Formula; Space group; Functional; Result
KLi2VO4; I-42m; DFT-r2SCAN; "per-atom electron population of the occupied K(3p) states 6.0; K 3p-band center vs. VBM (occupied states) -10.57 eV; per-atom electron population of the occupied V(3d) states 3.0; V 3d-band center vs. VBM (occupied states) -2.60 eV; per-atom electron population of the occupied O(2p) states 5.0; O 2p-band center vs. VBM (occupied states) -1.50 eV"
FeGeAsO; Pmc2_1; DFT-r2SCAN; "per-atom electron population of the occupied As(4s) states 1.7; occupied As 4s band centre relative to EF -10.88 eV; per-atom electron population of the occupied As(4p) states 3.7; occupied As 4p band centre relative to EF -2.96 eV; per-atom electron population of the occupied O(2p) states 5.0; occupied O 2p band centre relative to EF -5.25 eV"
fluorite-type platinum dialuminide; Fm-3m; DFT-r2SCAN; "per-atom electron population of the occupied Pt(5d) states 9.1; occupied Pt 5d band centre relative to EF -4.40 eV; per-atom electron population of the occupied Al(3p) states 2.0; occupied Al 3p band centre relative to EF -3.86 eV"
Sc5SnSi2; I4/mcm; DFT-r2SCAN; "per-atom electron population of the occupied Si(3p) states 3.3; occupied Si 3p band centre relative to EF -2.67 eV"